## Ru$_5$Ni$_3$ (Im$\bar{3}$m)
AM05 results
computed energy gap: 0.00 eV